Computed values

formula  system  functional  remark  Si 2p3/2 core ionization energy (relative to the vacuum level of the surface with no adsorbate, calibrated using one experimental peak) [eV]  silicon 2p3/2 core-electron binding energy shift (ΔCEBE) from the same level in the substrate [eV]  initial-state Si 2p3/2 chemical shift referenced to the substrate signal [eV]  screening component of the substrate-referenced silicon 2p3/2 binding-energy shift [eV]
a-Si3N4 with 4.3 NH2 sites and 4.3 NH sites per nm² of surface  Si atom (in a molecule with no bond to the surface; bonded to N and 3 C; one of 2 alike) of intact adsorbed SiMe3(NHSiMe3), adsorbed at an areal density of 0.86/nm²  r2SCAN ΔSCF on r2SCAN+rVV10 geometries  its lab check passed, but had no case like this; one small patch, and a learned potential made the glass; the surface is metastable, as it has a lower form  104.41  -0.82  -1.28  0.46